We ran PBE0-D3(BJ)//ωB97X-D3(BJ) on the gas-phase dissociative ionization e⁻ + MoMeF5 → MoF5⁺ + CH3 + 2 e⁻ (remark: not checked against measurements) and found that its thermochemical threshold energy at 0 K is 11.09 eV.
We ran harmonic transition-state theory on rev-vdW-DF2 on the reaction RuCl4* + Si(CH3)3* → RuCl3* + SiCl(CH3)3* on Ru(0001) (remark: this method missed its lab check on barriers; close to its periodic image, so may depend on the cell's size; the barrier may be too low, as DFT didn't follow the whole path; only an estimate, as no saddle converged) and found that its log10 of the forward rate constant in s⁻¹ (200 °C, per site at unit coverages) is -10.5, its log10 of the forward rate constant in s⁻¹ (300 °C, per site at unit coverages) is -5.8, its log10 of the forward rate constant in s⁻¹ (400 °C, per site at unit coverages) is -2.5 and its log10 of the backward rate constant in s⁻¹ (300 °C, per site at unit coverages) is 2.1.
We ran r²SCAN+rVV10 on one HF molecule in organosilicate glass (SiCOH) with one methyl group to each Si (modelled as Si22C22O33H66) (at one cell's lowest site, centred 2.61 Å from the nearest atom of the undisturbed glass, closest contact H to O 1.70 Å, at rest) (remark: the glass is a bond-switching model) and found that its harmonic wavenumber of the guest with the glass held still (highest mode) is 3510 cm-1, its harmonic wavenumber of the guest with the glass held still (2nd highest mode) is 740 cm-1, its harmonic wavenumber of the guest with the glass held still (3rd highest mode) is 670 cm-1, its harmonic wavenumber of the guest with the glass held still (4th highest mode) is 170 cm-1, its harmonic wavenumber of the guest with the glass held still (5th highest mode) is 90 cm-1 and its harmonic wavenumber of the guest with the glass held still (6th highest mode) is 50 cm-1.
We ran LAK on r²SCAN geometries on an H atom (of a hydroxyl; nearest O at 0.975 and 2.26 Å; its O has Ga at 1.98 Å (which has 5 O), In at 2.21 Å (5 O), In at 2.54 Å (6 O)) at interstitial H (charge +1; as a hydroxyl; nearest metals Ga at 2.5 Å, In at 2.7 Å, In at 2.8 Å, Ga at 3.1 Å and In at 3.1 Å) in InGaZnO$_{4}$ with an amorphous structure (remark: such values missed their lab check, which had only other elements; a learned potential made the glass) and found that its quadrupole coupling C_Q of ²H is 0.270 MHz and its field-gradient asymmetry η is 0.03.
We ran DFT-HSE06 on oxygen interstitial close to the SiO$_{2}$/Si$_{3}$N$_{4}$ interface (3.2 Å into the amorphous Si3N4 from interface 1, bonded to 2 Si at charge 0, bonded to 2 Si at charge -2, Fermi level at the VBM of amorphous Si3N4, against O2 molecules) (remark: one site in one model; not checked against measurements) and found that its formation energy (charge 0) is -3.29 eV.
We ran DFT-HSE06 on HfO$_{2}$ in the polar orthorhombic Pca2_1 structure with Al replacing 12.5% and Ti replacing 6.25% of the cations, charge-balanced by vacancies on 3.12% of the O sites (0 GPa, Hf$_{26}$Al$_{4}$Ti$_{2}$O$_{62}$ quasirandom supercell, single configuration, single domain, 1-axis on the long axis, 3-axis on the polarization vector as defined from cubic fluorite) (remark: not checked against measurements; the polar phase is strongly distorted) and found that its elastic constant C11 is 206 GPa, its elastic constant C22 is 368 GPa, its elastic constant C33 is 338 GPa, its elastic constant C23 is 120 GPa, its elastic constant C13 is 35 GPa and its elastic constant C12 is 101 GPa.
We ran ωB97M-V//r²SCAN+rVV10 on the reaction AlCl3(g) → AlCl2* + Cl* (dissociative adsorption; AlCl2 goes to the N atom and Cl to the Al atom) at two bonded surface atoms (bare Al and bare N) on clean AlN(10$\bar{1}$0) surface (1.23 nm² slab cell) (remark: r2SCAN+rVV10 missed its lab check on barriers) and found that its activation barrier (from the adsorbed state) is 0.27 eV, its transition-state energy (relative to the separated reactants) is -4.13 eV and its reverse barrier is 0.38 eV.
When the reaction 9 Cu(dmap)2(g) + 22 [Al(CH3)2Cl]2(g) → Cu9Al4(s) + 18 Al(dmap)(CH3)2(g) + 22 Al(CH3)Cl2(g) + 30 CH3(g) (dmap: 1-dimethylamino-2-propoxide) is calculated with r²SCAN+rVV10//rev-vdW-DF2 (remark: this method missed its lab check, putting depositions too far uphill), the electronic reaction energy is 37.43 eV, the reaction free energy with each gas at 1 bar (200 °C) is 5.51 eV, the reaction free energy with each gas at 1 bar (300 °C) is -0.34 eV and the reaction free energy with each gas at 1 bar (400 °C) is -6.14 eV.
We ran HISS on an interstitial W atom in 4H-SiC (total magnetic moment 0 μB for q = +2 and 1 μB for q = +1) (remark: such values missed their lab check) and found that its vertical emission energy if radiative (electron capture at charge +2) is 1.70 eV, its vertical photoionization energy (electron release from charge +1) is 2.62 eV, its vertical emission energy if radiative (hole capture at charge +1) is 1.06 eV and its vertical photoionization energy (hole release from charge +2) is 1.98 eV.
When oxygen vacancies in beta-Ga$_{2}$O$_{3}$ in C2/m (3-fold O site (2 tetrahedral Ga neighbors), q = 0, defect density 1e20 cm^-3) is calculated with PBEsol (partly with r²SCAN force constants) + T-matrix and Boltzmann transport (remark: the same calculation in r2SCAN missed its lab check; a lower structure may have been missed; this charge state may not be the stable one), the mean phonon-defect scattering rate (1.5 THz) is 0.97 ns⁻¹, the mean phonon-defect scattering rate (2 THz) is 4.0 ns⁻¹, the mean phonon-defect scattering rate (3 THz) is 43 ns⁻¹, the mean phonon-defect scattering rate (4 THz) is 44 ns⁻¹ and the mean phonon-defect scattering rate (6 THz) is 74 ns⁻¹.
When a surface W atom (bonded to H and 10 W, and to 2 B of the adsorbate; 0.1 Å above the adsorbate-free surface's top heavy atom) beside reacted B2H6 (split into BH3 (on W), BH2 (on W) and H (on W)) on bare W(110) (coverage 0.88 per nm²) is calculated with r²SCAN ΔSCF on r²SCAN+rVV10 geometries (remark: its lab check passed, but had no case like this; other products may be lower), the core-level W 4f7/2 binding energy (from the Fermi level, calibrated to one measured line) is 31.38 eV, the core-level W 4f7/2 binding-energy shift (relative to the substrate's own line) is -0.02 eV, the initial-state part of the W 4f7/2 shift (relative to the substrate's own line) is 0.05 eV and the final-state (screening) part of the W 4f7/2 shift (relative to the substrate's own line) is -0.07 eV.
When interstitial molecular O$_{2}$ in amorphous In-Ga-Zn-O with In:Ga:Zn of 1:2:1 (charge -1, as a superoxide ion, with O bonded to Ga at 1.97 Å, Ga at 2.21 Å, and O bonded to Zn at 2.31 Å) is calculated with DFT-r2SCAN (remark: a learned potential made the glass), the O-O bond length is 1.334 Å, the highest harmonic wavenumber of the defect's atoms, with the host held is 1124 cm-1 and the mean Bader charge of that O is -0.42 e.